First-principles data

| Crystal | Case | Theory | Remark | Result |
|---|---|---|---|---|
| first activated complex in the rupture of the Si-Ge bond of the SiGe model cluster Si(OH)3-Ge(GeH3)3 by the F⁻ anion in aqueous medium | 3 further explicit waters, etchant at 1 mol/L, associative path; at this point: Si-F forms | B3LYP-D4/C-PCM | - | Si–Ge(leaving group) distance 2.386 Å; magnitude of the imaginary frequency ν‡ 153 1/cm; internuclear distance of the nascent Si–F bond 2.248 Å; entering group–reaction centre–leaving group angle 82 ° |
| INT2 for Si–Ge cleavage by HF in the SiGe cluster model SiH2(GeH3)-GeH3 in aqueous solution | 4 further explicit waters, etchant at 1 mol/L, associative path; at this point: with the bond broken and a new group on the center | B3LYP-D4/C-PCM | a structure keeps a stray imaginary mode | Si–Ge(leaving group) distance 3.611 Å; internuclear separation R(Si–F) of the new bond 1.671 Å; bond angle between the newly attached and departing groups 158 ° |
| fourth intermediate in the aqueous cleavage of the Si-Ge bond of SiF3-Ge(SiH3)3 (a cluster model of SiGe) by OH⁻ | 3 further explicit waters, etchant at 1 mol/L, associative path; at this point: with the bond broken and a new group on the center | B3LYP-D4/C-PCM | - | Si–Ge(leaving group) distance 5.072 Å |
| second transition state in the aqueous oxidation of the Si-Ge bond of Si(OH)F2-GeH3 (a cluster model of SiGe) by H2O2 | 3 further explicit waters, etchant at 1 mol/L, multistep oxidation; at this point: Ge-O forms, Si-Ge breaks, O-O breaks and H transfer | B3LYP-D4/C-PCM | - | Si–Ge(leaving group) distance 2.516 Å; magnitude of the imaginary frequency ν‡ 311 1/cm |